First-principles data

According to DFT-HSE06, a Ni_i center in baddeleyite-type HfO2 has a distance from the Ni atom to its nearest neighbour, O (charge +3) of 1.82 Å, a distance from the Ni atom to its nearest neighbour, O (charge +2) of 1.85 Å, a distance from the Ni atom to its nearest neighbour, O (charge +1) of 1.98 Å and a distance from the Ni atom to its nearest neighbour, O (charge 0) of 1.87 Å. According to DFT-r2SCAN, a Ni_i center in anatase TiO2 (No. 141) has a distance from the Ni atom to its nearest neighbour, O (charge +3) of 1.79 Å. At the DD-RSH-CAM level, a Ni_i center in rhombohedral NbLiO3 (No. 161) shows a distance from the Ni atom to its nearest neighbour, O (charge +4) of 1.92 Å, a distance from the Ni atom to its nearest neighbour, O (charge +3) of 2.00 Å, a distance from the Ni atom to its nearest neighbour, O (charge +2) of 2.05 Å and a distance from the Ni atom to its nearest neighbour, O (charge +1) of 2.03 Å.